DFT results

1. YH2 (111) [Fm-3m]/W2C (101) [Pbcn] junction: r2SCAN+rVV10 work of separation W_sep 2.92 J/m^2, d_min (film–substrate) 1.82 Å, interfacial contact potential -1.43 eV